Relaxed structures from a DFT study of interstitial Au in Ge4SeS3 (P-1)

They can include metastable forms and reference structures, such as a clean host or a free molecule. Learned potentials proposed many of the starting structures, and made any amorphous part.

A periodic cell (AuGe32S24Se8, charge -1), relaxed in r2SCAN+rVV10 with forces of up to 0.11 eV/Å left:
65
Lattice="2.3529 -11.3034 -0.0003 -11.5463 -0.0593 -0.0006 -3.515 2.8268 -10.6645" pbc="T T T"
Ge -7.992 -1.756 -9.461
Ge -6.733 -7.452 -9.377
Ge -12.595 -7.338 -9.383
Ge -13.769 -1.779 -9.437
Ge -11.403 0.966 -9.355
Ge -5.646 1.099 -9.396
Ge -4.463 -4.6 -9.321
Ge -10.384 -4.529 -9.096
S -10.39 -2.173 -9.059
S -4.595 -2.167 -9.079
S -13.811 0.64 -9.079
S -8.049 0.665 -9.084
S -9.103 -7.93 -9.017
S -3.422 -7.785 -9.032
S -6.845 -5.016 -9.044
S -12.716 -4.938 -8.909
Se -7.496 -2.135 -6.955
S -10.88 0.611 -6.989
S -5.131 0.679 -7.025
Se -6.292 -7.806 -6.891
Se -0.505 -7.741 -6.937
S -9.699 -5.043 -6.882
S -3.996 -4.975 -6.936
Se -1.751 -2.051 -6.909
Ge -9.545 -7.465 -6.654
Ge -3.796 -7.388 -6.656
Ge -7.303 -4.649 -6.668
Ge -4.988 -1.718 -6.708
Ge -8.495 0.959 -6.694
Ge -2.757 1.031 -6.712
Ge -10.78 -1.766 -6.639
Ge -1.655 -4.553 -6.538
Ge -10.078 -9.479 -4.086
Ge -1.915 -6.696 -3.982
Ge -11.061 -3.853 -3.987
Ge -4.149 -9.484 -3.907
Ge -7.724 -6.74 -3.91
Ge -5.304 -3.878 -3.911
Ge -8.816 -1.163 -3.93
Ge -3.107 -1.061 -3.919
S -7.698 -9.184 -3.791
S -1.747 -9.107 -3.752
Se -10.935 -6.383 -3.842
S -8.651 -3.581 -3.766
Se -12.151 -0.708 -3.774
Se -6.299 -0.725 -3.779
Se -5.176 -6.408 -3.693
S -2.927 -3.462 -3.643
S 1.07 -8.966 -1.692
Ge -7.989 -10.038 -1.579
S -8.143 -6.298 -1.601
S -2.184 -6.263 -1.612
S 0.085 -3.612 -1.634
S -5.81 -3.502 -1.572
S -9.07 -0.985 -1.595
S -3.494 -0.588 -1.574
S -4.215 -9.16 -1.54
Ge -1.352 -9.455 -1.351
Ge -8.25 -3.854 -1.386
Ge -10.537 -6.602 -1.33
Ge -2.26 -3.878 -1.313
Ge -5.887 -1.073 -1.282
Ge -11.514 -0.984 -1.307
Ge -4.552 -6.806 -1.229
Au -6.399 -8.811 -0.283

A periodic cell (AuGe72S54Se18, charge -1), relaxed in r2SCAN+rVV10:
145
Lattice="6.8548 8.5378 -10.6638 6.9353 8.5062 10.6651 10.3842 -8.4173 -10.6642" pbc="T T T"
Ge 16.451 3.012 -17.637
Ge 14.566 1.263 -17.452
Au 16.613 4.477 -15.746
Ge 14.349 -0.893 -14.631
Ge 16.529 1.918 -14.603
Ge 18.921 4.707 -14.587
Ge 12.978 4.804 -14.557
Se 14.377 -3.425 -14.375
Se 13.244 2.272 -14.397
S 15.269 5.353 -13.981
S 13.778 -0.564 -12.265
S 11.46 -3.404 -12.224
S 10.31 2.249 -12.247
S 16.095 2.295 -12.232
S 12.513 5.103 -12.209
S 18.405 5.068 -12.208
Ge 11.388 -0.976 -11.952
Ge 13.706 1.85 -11.918
Ge 10.145 4.666 -11.929
Ge 12.46 7.545 -11.884
Ge 18.318 7.497 -11.881
Ge 16.092 4.645 -11.67
Ge 10.54 -7.408 -9.548
Ge 9.289 -1.673 -9.399
Ge 15.057 -1.659 -9.398
Ge 11.632 1.174 -9.385
Ge 8.16 3.919 -9.41
Ge 13.893 4.006 -9.403
Ge 19.711 4.035 -9.391
Ge 10.476 6.785 -9.378
Ge 12.863 -4.514 -9.311
Ge 17.432 1.141 -9.343
Ge 16.201 6.843 -9.345
Ge 22.016 6.827 -9.337
S 10.452 -5.005 -9.099
S 12.684 -2.1 -9.064
S 9.247 0.79 -9.125
S 15.036 0.764 -9.061
S 11.527 3.592 -9.086
S 17.328 3.578 -9.068
S 8.093 6.35 -9.101
S 13.827 6.419 -9.058
S 10.384 9.212 -9.105
S 21.953 9.246 -9.112
S 16.036 9.254 -9.105
S 19.631 6.453 -9.041
S 7.133 -4.86 -7.077
S 6.438 0.648 -6.981
S 12.16 0.764 -7.03
S 5.266 6.314 -6.994
S 10.962 6.393 -7.014
S 16.726 6.389 -7
Se 7.592 9.103 -7.02
Se 13.201 9.263 -6.954
Se 18.841 9.31 -6.972
Se 15.554 -2.044 -6.911
Se 9.689 -1.921 -6.932
Se 8.614 3.571 -6.932
Se 14.391 3.613 -6.929
Ge 6.576 -1.786 -6.758
Ge 12.165 -1.649 -6.709
Ge 8.828 0.958 -6.728
Ge 14.516 1.083 -6.708
Ge 5.379 3.906 -6.717
Ge 11.096 3.982 -6.71
Ge 16.894 4 -6.704
Ge 7.66 6.566 -6.731
Ge 13.329 6.752 -6.693
Ge 19.082 6.834 -6.691
Ge 10.041 9.577 -6.734
Ge 15.726 9.662 -6.719
Ge 5.043 1.882 -3.971
Ge 10.821 1.899 -3.962
Ge 15.428 7.573 -3.968
Ge 17.656 10.35 -3.959
Ge 14.231 13.219 -3.952
Ge 14.232 -1.044 -3.941
Ge 16.574 1.917 -3.949
Ge 13.037 4.647 -3.946
Ge 7.231 4.688 -3.909
Ge 18.8 4.712 -3.924
Ge 9.642 7.555 -3.942
Ge 11.88 10.315 -3.931
Ge 8.379 -0.819 -3.85
Se 5.177 -0.649 -3.715
Se 10.923 -0.621 -3.693
Se 16.732 -0.605 -3.72
S 18.941 2.297 -3.65
Se 9.754 5.03 -3.734
Se 15.551 5.041 -3.734
S 12.021 7.908 -3.655
S 17.799 7.944 -3.652
Se 8.662 10.626 -3.689
Se 14.394 10.695 -3.733
S 13.188 2.245 -3.648
S 7.392 2.265 -3.648
S 6.324 7.774 -3.624
S 10.949 13.519 -3.636
S 16.606 13.591 -3.63
S 2.26 -0.64 -1.58
S 13.818 -0.612 -1.571
S 4.536 2.18 -1.602
S 10.296 2.233 -1.605
S 16.086 2.238 -1.587
S 12.628 5.067 -1.586
S 9.176 7.83 -1.566
S 14.934 7.878 -1.606
S 11.495 10.692 -1.554
S 13.783 13.519 -1.576
S 7.98 -0.493 -1.509
S 6.86 5.002 -1.525
Ge 2.152 1.781 -1.303
Ge 13.7 1.815 -1.285
Ge 7.895 1.921 -1.277
Ge 6.771 7.432 -1.296
Ge 12.54 7.49 -1.301
Ge 11.399 13.118 -1.282
Ge 4.48 4.599 -1.225
Ge 10.253 4.643 -1.242
Ge 16.012 4.67 -1.236
Ge 9.131 10.237 -1.2
Ge 14.876 10.297 -1.241
Ge 13.689 15.934 -1.236
Ge 5.896 1.134 1.232
Ge 11.545 1.153 1.23
Ge 8.189 3.92 1.339
Ge 13.826 3.979 1.273
Ge 10.481 6.77 1.297
Ge 12.839 9.575 1.348
S 11.416 3.586 1.507
S 13.823 6.425 1.526
S 5.775 3.543 1.606
S 8.099 6.352 1.604
S 10.438 9.196 1.632
S 12.716 12.004 1.587
S 2.953 3.456 3.691
S 8.683 3.512 3.669
S 7.552 9.162 3.676
Se 9.788 12.051 3.749
Se 10.974 6.373 3.766
Ge 11.125 3.835 3.91
Ge 5.319 3.844 3.972
Ge 7.688 6.748 3.962
Ge 9.923 9.526 3.984
Ge 9.605 7.448 6.717

A periodic cell (AuGe32S24Se8, atomic moments summing to 0.6 μB), relaxed in r2SCAN+rVV10:
65
Lattice="2.3529 -11.3034 -0.0003 -11.5463 -0.0593 -0.0006 -3.515 2.8268 -10.6645" pbc="T T T"
Ge -7.987 -1.792 -9.452
Ge -6.746 -7.472 -9.365
Ge -1.079 -7.346 -9.36
Ge -2.246 -1.723 -9.432
Ge -5.664 1.079 -9.386
Ge -4.472 -4.606 -9.31
Ge -11.425 0.963 -9.35
Ge -10.487 -4.528 -9.073
S -10.405 -2.205 -9.063
S -4.614 -2.172 -9.077
S -13.83 0.638 -9.08
S -8.058 0.638 -9.095
S -9.124 -7.942 -9.007
S -3.432 -7.797 -9.04
S -6.845 -5.034 -9.035
S -12.764 -4.971 -8.927
S -10.891 0.595 -6.988
S -5.149 0.667 -7.024
Se -6.299 -7.831 -6.894
Se -0.537 -7.752 -6.911
S -9.742 -5.047 -6.917
S -4.015 -4.979 -6.929
Se -7.508 -2.155 -6.95
Se -1.771 -2.054 -6.91
Ge -9.581 -7.475 -6.652
Ge -7.326 -4.664 -6.677
Ge -4.999 -1.732 -6.707
Ge -8.5 0.935 -6.71
Ge -2.776 1.02 -6.704
Ge -3.81 -7.396 -6.648
Ge -10.804 -1.776 -6.635
Ge -1.682 -4.553 -6.529
Ge -9.985 -9.501 -4.068
Ge -4.131 -9.486 -3.981
Ge -1.894 -6.692 -3.991
Ge -11.069 -3.846 -4.002
Ge -8.813 -1.144 -3.99
Ge -7.696 -6.743 -3.918
Ge -5.316 -3.862 -3.947
Ge -3.106 -1.037 -3.932
Se -10.918 -6.369 -3.823
Se -12.134 -0.715 -3.757
Se -6.305 -0.722 -3.782
S -7.609 -9.181 -3.741
S -1.736 -9.1 -3.746
Se -5.159 -6.391 -3.722
S -8.677 -3.546 -3.74
S -2.943 -3.443 -3.662
S 1.096 -9.018 -1.677
S -4.196 -9.132 -1.604
S -8.115 -6.294 -1.594
S -2.148 -6.232 -1.622
S -5.808 -3.506 -1.593
S 0.028 -3.509 -1.623
S -9.143 -0.867 -1.632
S -3.5 -0.591 -1.58
Ge -7.822 -9.94 -1.483
Ge -8.221 -3.873 -1.371
Ge -1.32 -9.458 -1.346
Ge -10.505 -6.674 -1.324
Ge -4.52 -6.727 -1.268
Ge -2.335 -3.855 -1.326
Ge -11.538 -1.107 -1.289
Ge -5.881 -1.071 -1.281
Au -6.15 -8.672 -0.223

A periodic cell (AuGe72S54Se18, atomic moments summing to 0.6 μB), relaxed in r2SCAN+rVV10:
145
Lattice="6.8548 8.5378 -10.6638 6.9353 8.5062 10.6651 10.3842 -8.4173 -10.6642" pbc="T T T"
Ge 14.535 1.25 -17.375
Ge 14.248 -0.883 -14.618
Ge 13.12 4.73 -14.64
Ge 16.458 1.91 -14.535
Se 14.38 -3.421 -14.392
Se 13.214 2.212 -14.385
S 16.61 -0.506 -14.295
S 15.501 5.083 -14.283
Se 18.948 2.318 -14.226
Ge 18.793 4.867 -14.245
S 21.179 5.159 -14.144
S 11.418 -3.376 -12.27
S 13.733 -0.585 -12.259
S 10.282 2.241 -12.275
S 12.583 5.05 -12.288
S 16.032 2.285 -12.171
Ge 11.335 -0.942 -11.979
Ge 10.185 4.658 -11.993
Ge 13.665 1.829 -11.88
Ge 15.874 4.707 -11.865
S 18.272 5.158 -11.883
Ge 12.529 7.463 -11.933
Ge 18.254 7.592 -11.812
Ge 12.618 -4.358 -9.872
Ge 9.243 -1.629 -9.479
Ge 10.464 -7.307 -9.432
Ge 15.046 -1.64 -9.431
Ge 11.604 1.173 -9.359
Ge 8.123 3.962 -9.414
Ge 13.886 4.002 -9.407
Ge 19.637 4.057 -9.408
Ge 10.504 6.65 -9.388
Ge 17.376 1.165 -9.323
Ge 16.235 6.811 -9.323
Ge 21.995 6.876 -9.329
S 12.652 -2.033 -9.159
S 10.441 9.048 -9.209
S 10.344 -4.877 -9.148
S 9.204 0.779 -9.095
S 11.505 3.599 -9.121
S 8.091 6.37 -9.072
S 16.124 9.238 -9.081
S 21.893 9.302 -9.067
S 14.982 0.763 -9.036
S 17.275 3.577 -9.024
S 13.839 6.419 -9.048
S 19.617 6.474 -9.001
S 7.427 -4.905 -7.031
Se 9.723 -2.02 -6.992
S 6.364 0.696 -7.001
S 12.06 0.846 -7.011
S 5.218 6.36 -6.989
S 10.979 6.352 -7.007
S 16.753 6.398 -6.972
Se 7.489 9.258 -6.961
Se 8.613 3.579 -6.93
Se 14.368 3.618 -6.917
Se 20.151 3.643 -6.909
Se 13.211 9.258 -6.947
Se 18.969 9.307 -6.919
Ge 10.041 9.459 -6.884
Ge 9.881 -4.53 -6.774
Ge 12.236 -1.684 -6.774
Ge 6.523 -1.712 -6.748
Ge 8.737 1.056 -6.716
Ge 14.426 1.091 -6.68
Ge 5.345 3.949 -6.709
Ge 11.13 3.927 -6.735
Ge 16.884 3.987 -6.669
Ge 7.588 6.728 -6.713
Ge 13.335 6.728 -6.686
Ge 15.727 9.655 -6.715
Ge 19.121 6.784 -6.646
Au 12.336 -4.172 -5.961
Ge 8.479 -1.064 -3.957
Ge 10.838 1.83 -3.986
Ge 5.048 1.852 -3.993
Ge 16.566 1.915 -3.962
Ge 7.264 4.637 -3.968
Ge 13.03 4.647 -3.971
Ge 18.818 4.683 -3.987
Ge 15.402 7.571 -3.988
Ge 17.635 10.342 -3.974
Ge 14.196 -0.988 -3.865
Ge 9.622 7.565 -3.941
Ge 11.822 10.341 -3.916
Ge 14.204 13.233 -3.947
Se 5.18 -0.672 -3.745
Se 10.987 -0.713 -3.703
Se 16.71 -0.607 -3.707
S 7.411 2.229 -3.669
S 13.189 2.24 -3.657
S 18.942 2.287 -3.667
Se 9.765 5.037 -3.745
Se 15.54 5.047 -3.74
S 11.988 7.931 -3.657
S 17.772 7.937 -3.679
Se 14.343 10.709 -3.741
S 16.582 13.582 -3.683
S 2.27 -0.661 -1.6
S 8.047 -0.629 -1.597
S 4.548 2.168 -1.628
S 10.328 2.199 -1.63
S 16.08 2.25 -1.6
S 6.862 5.038 -1.598
S 12.63 5.069 -1.607
S 9.143 7.837 -1.566
S 14.905 7.893 -1.622
S 13.76 13.539 -1.566
S 13.788 -0.554 -1.509
S 11.467 10.706 -1.53
Ge 2.17 1.751 -1.332
Ge 7.951 1.795 -1.324
Ge 13.695 1.865 -1.284
Ge 4.506 4.58 -1.265
Ge 10.262 4.625 -1.262
Ge 6.751 7.455 -1.282
Ge 12.52 7.488 -1.308
Ge 14.848 10.311 -1.26
Ge 15.976 4.668 -1.248
Ge 11.393 13.124 -1.167
Ge 13.693 15.957 -1.223
Ge 9.108 10.239 -1.115
Ge 5.979 1.016 1.202
Ge 11.636 1.159 1.25
Ge 8.327 3.915 1.255
Ge 13.926 3.983 1.287
Ge 10.466 6.802 1.253
Ge 12.79 9.617 1.314
S 5.973 3.473 1.467
S 13.816 6.417 1.537
S 11.544 3.576 1.576
S 8.104 6.338 1.565
S 10.4 9.218 1.615
S 12.686 12.04 1.592
S 3.249 3.226 3.054
S 8.738 3.51 3.636
Se 5.158 6.31 3.7
Se 10.945 6.406 3.736
S 7.527 9.141 3.682
Ge 5.471 3.779 3.79
Ge 7.671 6.73 3.93
Ge 11.114 3.883 3.957
Ge 9.897 9.532 3.983
Ge 9.6 7.447 6.692

A periodic cell (AuGe32S24Se8, charge +1), relaxed in r2SCAN+rVV10 with forces of up to 0.35 eV/Å left:
65
Lattice="2.3529 -11.3034 -0.0003 -11.5463 -0.0593 -0.0006 -3.515 2.8268 -10.6645" pbc="T T T"
Ge -1.06 -7.399 -9.38
Ge -7.996 -1.809 -9.434
Ge -2.273 -1.734 -9.431
Ge -5.692 1.053 -9.366
Ge -6.725 -7.497 -9.342
Ge -4.47 -4.608 -9.3
Ge -11.448 0.96 -9.335
S -3.412 -7.817 -9.055
Ge -10.494 -4.54 -9.063
S -4.637 -2.181 -9.064
S -13.858 0.626 -9.074
S -8.092 0.62 -9.088
S -9.117 -7.945 -8.996
S -6.829 -5.057 -9.001
S -12.739 -5.012 -8.961
S -10.421 -2.239 -9.042
S -10.92 0.59 -6.973
S -5.177 0.656 -7.003
Se -6.283 -7.845 -6.888
Se -0.536 -7.771 -6.928
S -9.759 -5.042 -6.924
S -4.004 -4.996 -6.93
Se -7.53 -2.152 -6.932
Se -1.787 -2.073 -6.915
Ge -9.586 -7.482 -6.651
Ge -3.791 -7.413 -6.656
Ge -7.337 -4.653 -6.657
Ge -5.024 -1.745 -6.69
Ge -8.52 0.922 -6.711
Ge -2.798 0.998 -6.699
Ge -10.835 -1.78 -6.614
Ge -1.681 -4.572 -6.537
Ge -9.916 -9.555 -4.08
Ge -4.104 -9.508 -4.043
Ge -7.676 -6.696 -3.965
Ge -1.838 -6.719 -4.029
Ge -11.075 -3.885 -3.997
Ge -5.319 -3.852 -3.974
Ge -8.905 -1.075 -3.986
Ge -3.155 -1.048 -3.966
S -7.532 -9.133 -3.762
S -1.707 -9.127 -3.765
Se -10.865 -6.419 -3.809
Se -5.132 -6.388 -3.777
Se -12.182 -0.77 -3.764
Se -6.395 -0.726 -3.759
S -8.722 -3.467 -3.689
S -2.953 -3.447 -3.68
S -4.154 -9.108 -1.652
S 1.208 -9.139 -1.664
S -2.118 -6.241 -1.661
S -8.079 -6.273 -1.609
S -5.811 -3.499 -1.608
S 0.004 -3.498 -1.614
S -9.373 -0.629 -1.623
S -3.56 -0.602 -1.593
Ge -7.686 -9.623 -1.442
Ge -1.297 -9.484 -1.366
Ge -10.44 -6.76 -1.309
Ge -4.48 -6.622 -1.336
Ge -8.202 -3.867 -1.34
Ge -2.365 -3.875 -1.338
Ge -5.918 -1.066 -1.264
Ge -0.149 -1.124 -1.261
Au -5.858 -8.55 -0.109

A periodic cell (AuGe32S24Se8, atomic moments summing to 0.6 μB), relaxed in r2SCAN+rVV10 with forces of up to 0.27 eV/Å left:
65
Lattice="2.3529 -11.3034 -0.0003 -11.5463 -0.0593 -0.0006 -3.515 2.8268 -10.6645" pbc="T T T"
Au -11.644 -5.852 -10.35
Ge -0.948 -8.01 -9.394
Ge -6.771 -7.441 -9.385
Ge -13.651 -2.035 -9.375
Ge -7.959 -1.754 -9.405
Ge -4.308 -4.734 -9.275
Ge -9.665 -4.632 -9.292
Ge -11.444 0.973 -9.336
Ge -5.677 0.973 -9.336
S -9.126 -7.923 -9.058
S -3.372 -7.935 -9.062
S -10.293 -2.274 -9.07
S -4.505 -2.301 -9.117
S -8.069 0.639 -9.072
S -6.941 -5.036 -9.046
S -1.648 -4.557 -9.042
S -13.835 0.685 -9.048
S -10.903 0.575 -6.996
S -5.115 0.566 -6.995
Se -6.304 -7.82 -6.904
Se -0.559 -7.701 -6.926
S -9.733 -5.076 -6.949
S -4.048 -5.068 -6.871
Se -7.444 -2.163 -6.92
Se -1.742 -2.023 -6.847
Ge -4.903 -1.844 -6.765
Ge -9.564 -7.493 -6.703
Ge -3.776 -7.479 -6.691
Ge -7.334 -4.698 -6.665
Ge -1.662 -4.613 -6.653
Ge -10.742 -1.824 -6.716
Ge -8.537 0.959 -6.697
Ge -2.746 1.019 -6.682
Ge -4.148 -9.553 -4.059
Ge -9.99 -9.524 -4.036
Ge -7.719 -6.736 -4.036
Ge -2.004 -6.704 -4.008
Ge -5.324 -3.859 -3.977
Ge -11.12 -3.819 -4.003
Ge -8.823 -1.137 -4.048
Ge -3.123 -1.083 -3.966
S -7.583 -9.161 -3.787
Se -11.032 -6.354 -3.807
Se -12.159 -0.727 -3.756
S -1.811 -9.123 -3.749
Se -5.213 -6.395 -3.741
S -8.723 -3.509 -3.705
S -2.945 -3.488 -3.675
Se -6.338 -0.757 -3.743
S 1.057 -9.074 -1.684
S -8.167 -6.295 -1.668
Ge -6.928 -9.647 -1.551
S -4.626 -9.191 -1.637
S -2.349 -6.324 -1.609
S -5.794 -3.538 -1.599
S -0.026 -3.464 -1.623
S -9.256 -0.687 -1.637
S -3.487 -0.636 -1.599
Ge -1.319 -9.499 -1.377
Ge 0.988 -6.646 -1.359
Ge -4.72 -6.735 -1.265
Ge -8.213 -3.888 -1.333
Ge -2.422 -3.893 -1.313
Ge -11.661 -1.118 -1.288
Ge -5.844 -1.115 -1.226

A periodic cell (AuGe32S24Se8, charge +2, atomic moments summing to 0.7 μB), relaxed in r2SCAN+rVV10 with forces of up to 0.36 eV/Å left:
65
Lattice="2.3529 -11.3034 -0.0003 -11.5463 -0.0593 -0.0006 -3.515 2.8268 -10.6645" pbc="T T T"
Ge -12.57 -7.477 -9.377
Ge -8.004 -1.844 -9.439
Ge -2.281 -1.734 -9.44
Ge -11.472 0.98 -9.369
Ge -5.671 1.014 -9.368
Ge -6.695 -7.503 -9.324
Ge -4.46 -4.61 -9.297
S -3.379 -7.841 -9.077
S -4.639 -2.193 -9.051
S -13.87 0.63 -9.074
S -8.079 0.579 -9.113
S -9.104 -7.895 -9.012
S -6.813 -5.082 -8.962
S -12.71 -5.031 -8.971
Ge -10.481 -4.537 -9.041
S -10.418 -2.25 -9.037
S -10.927 0.613 -7.006
S -5.174 0.642 -6.997
Se -6.25 -7.876 -6.884
Se -0.519 -7.78 -6.929
S -9.753 -5.052 -6.908
S -3.977 -5.03 -6.937
Se -7.529 -2.176 -6.948
Se -1.791 -2.085 -6.928
Ge -9.574 -7.485 -6.656
Ge -3.749 -7.448 -6.691
Ge -5.022 -1.759 -6.681
Ge -8.521 0.889 -6.734
Ge -2.789 0.982 -6.697
Ge -7.335 -4.659 -6.626
Ge -10.856 -1.753 -6.602
Ge -1.664 -4.582 -6.54
Ge -9.889 -9.545 -4.085
Ge -4.079 -9.528 -4.091
Ge -7.688 -6.7 -3.979
Ge -1.859 -6.72 -4.039
Ge -11.111 -3.869 -3.978
Ge -5.345 -3.821 -3.977
Ge -8.933 -1.046 -3.974
Ge -3.18 -1.023 -3.974
S -1.683 -9.125 -3.772
Se -10.908 -6.4 -3.76
Se -12.194 -0.759 -3.787
Se -6.409 -0.731 -3.756
S -7.5 -9.124 -3.731
Se -5.161 -6.36 -3.749
S -8.759 -3.439 -3.67
S -2.984 -3.422 -3.68
S -4.13 -9.11 -1.674
S 1.285 -9.145 -1.664
S -2.184 -6.213 -1.65
S -8.079 -6.258 -1.629
S -5.833 -3.49 -1.62
S -0.051 -3.481 -1.609
S -9.418 -0.602 -1.597
S -3.562 -0.593 -1.596
Ge -7.657 -9.604 -1.421
Ge -1.284 -9.485 -1.369
Ge -4.486 -6.678 -1.366
Ge -10.411 -6.765 -1.273
Ge -8.219 -3.853 -1.337
Ge -2.422 -3.84 -1.339
Ge -5.921 -1.058 -1.258
Ge -0.206 -1.101 -1.278
Au -5.803 -8.532 -0.079

A periodic cell (AuGe72S54Se18, charge +3), relaxed in r2SCAN+rVV10:
145
Lattice="6.8548 8.5378 -10.6638 6.9353 8.5062 10.6651 10.3842 -8.4173 -10.6642" pbc="T T T"
Se 17.797 0.864 -17.639
Ge 14.55 1.186 -17.315
Ge 14.235 -0.866 -14.616
Ge 16.481 1.876 -14.612
Ge 13.089 4.716 -14.635
Ge 18.857 4.79 -14.591
Se 13.232 2.191 -14.376
S 16.607 -0.52 -14.321
S 15.468 5.087 -14.339
S 21.232 5.135 -14.319
S 11.3 -3.299 -12.181
S 13.733 -0.593 -12.246
S 10.312 2.225 -12.239
S 16.105 2.263 -12.244
S 12.621 5.029 -12.25
S 18.371 5.084 -12.23
Ge 15.973 4.682 -11.972
Ge 11.319 -0.809 -11.937
Ge 13.734 1.828 -11.887
Ge 10.242 4.629 -11.927
Ge 12.587 7.439 -11.9
Ge 18.303 7.503 -11.912
Ge 11.877 -3.877 -10.075
Ge 15.091 -1.7 -9.466
Ge 10.357 -7.236 -9.446
Ge 9.196 -1.611 -9.381
Ge 11.589 1.154 -9.375
Ge 8.087 3.97 -9.417
Ge 13.903 3.975 -9.423
Ge 19.631 4.039 -9.416
Ge 10.469 6.606 -9.376
Ge 16.225 6.824 -9.368
Ge 17.434 1.122 -9.345
Ge 22 6.838 -9.341
Ge 12.972 9.523 -9.33
S 9.977 -4.736 -9.12
S 12.59 -1.959 -9.13
S 15.041 0.698 -9.09
S 11.522 3.562 -9.062
S 17.287 3.573 -9.087
S 8.076 6.393 -9.076
S 13.845 6.393 -9.061
S 9.196 0.79 -9.047
S 19.603 6.427 -9.035
S 16.12 9.244 -9.041
S 21.846 9.268 -9.044
S 10.593 9.016 -8.896
S 6.36 0.706 -6.96
S 12.163 0.698 -7.001
S 10.996 6.334 -7.002
S 5.212 6.358 -6.996
S 16.722 6.389 -7.004
S 7.483 -4.95 -6.946
Se 9.684 -1.981 -6.885
Se 14.384 3.55 -6.925
Se 8.596 3.616 -6.924
Se 18.982 9.268 -6.88
Se 13.276 9.207 -6.847
Ge 6.467 -1.706 -6.671
Ge 14.541 1.01 -6.713
Ge 8.737 1.092 -6.664
Ge 11.111 3.946 -6.683
Ge 5.419 3.96 -6.684
Ge 16.865 3.977 -6.748
Ge 13.374 6.665 -6.682
Ge 7.577 6.753 -6.706
Ge 19.07 6.764 -6.706
Ge 9.829 -4.498 -6.636
Ge 12.187 -1.685 -6.633
Ge 15.763 9.646 -6.649
Ge 9.891 9.609 -6.517
Ge 19.131 4.551 -4.598
Ge 5.207 1.774 -4.144
Ge 8.48 -1.044 -3.954
Ge 10.869 1.876 -3.977
Ge 7.326 4.6 -4.002
Ge 13.079 4.632 -3.975
Ge 17.663 10.322 -3.952
Ge 14.241 -0.993 -3.918
Ge 16.611 1.949 -3.856
Ge 9.641 7.54 -3.93
Ge 15.396 7.598 -3.947
Ge 11.873 10.322 -3.92
Ge 14.22 13.26 -3.917
Se 4.111 5.015 -3.785
Se 8.623 10.675 -3.762
Se 5.243 -0.732 -3.745
Se 10.997 -0.657 -3.747
Se 16.751 -0.576 -3.674
S 7.53 2.193 -3.708
S 13.241 2.228 -3.66
Se 9.81 5.01 -3.728
Se 15.591 5.068 -3.749
S 12.009 7.912 -3.654
Se 14.379 10.733 -3.706
S 17.777 7.911 -3.636
S 16.597 13.605 -3.604
S 19.005 2.293 -3.461
S 4.799 2.124 -1.733
S 8.102 -0.646 -1.579
S 13.832 -0.603 -1.559
S 10.382 2.184 -1.598
S 6.872 5.033 -1.613
S 12.647 5.06 -1.603
S 9.134 7.867 -1.565
S 14.905 7.902 -1.583
S 11.468 10.716 -1.559
S 2.345 -0.627 -1.502
S 16.057 2.295 -1.545
S 13.727 13.591 -1.538
Ge 2.588 1.649 -1.416
Ge 8.01 1.777 -1.32
Ge 13.67 1.822 -1.288
Ge 4.553 4.558 -1.301
Ge 15.792 4.715 -1.262
Ge 6.749 7.467 -1.307
Ge 12.513 7.484 -1.303
Ge 9.093 10.279 -1.259
Ge 11.334 13.145 -1.294
Ge 10.286 4.601 -1.242
Ge 14.858 10.321 -1.226
Ge 13.648 15.992 -1.187
Au 2.698 2.5 0.919
Ge 11.63 1.153 1.274
Ge 8.288 3.901 1.322
Ge 13.892 3.98 1.326
Ge 10.43 6.802 1.257
Ge 12.769 9.62 1.339
S 5.92 3.413 1.543
S 11.524 3.558 1.65
S 8.058 6.329 1.583
S 13.783 6.406 1.615
S 10.379 9.225 1.633
S 12.647 12.041 1.616
S 2.986 3.308 3.251
S 8.692 3.512 3.704
Se 5.11 6.288 3.674
S 7.52 9.125 3.69
Ge 5.299 3.749 3.84
Se 10.888 6.409 3.762
Se 9.8 11.993 3.815
Ge 7.624 6.702 3.941
Ge 11.049 3.885 4.024
Ge 9.895 9.414 3.994
Ge 9.664 7.443 6.707
